Calculated properties

DFT-PBEsol predicts that MoGeSi [I4mm, tetragonal] ((001) biaxial strain, ε = +3%) has a strain-induced change in total energy of 32.20 meV/atom and a mean in-plane normal stress in the tension-positive convention of 11.44 GPa.

DFT-PBE gives GeSiO4 [Cmmm] (-0.8% uniaxial strain along [100]) a hole effective mass (harmonic mean over directions) of 1.236 m₀.

DFT-r2SCAN gives ZrTiN$_2$ [P$\bar{6}$m2, hexagonal] ((0001) biaxial strain, ε = -1.5%) an electronic density of states near the Fermi level (within about 0.2 eV) of 0.297 states/eV per atom, an average electron speed at the Fermi level of 4.256 10⁵ m/s, a strain-induced change in total energy of 9.991 meV/atom and a mean in-plane normal stress in the tension-positive convention of -9.466 GPa.

optB88-vdW predicts that SrSnBr$_4$ [P4/nmm, tetragonal] (at 2 gigapascals) has an electron band mass of 0.48 m₀.